First-principles data

Task: estimate the r2SCAN result for Ru substituting for Cu at the (112)[1-10] symmetric tilt grain boundary in θ-CuAl2 (substituting on the most open Cu site, one solute atom per 0.83 nm²) (remark: not checked against measurements).
Answer: solute segregation energy, referenced to a substitutional site in bulk CuAl₂ (negative values favour segregation) -0.41 eV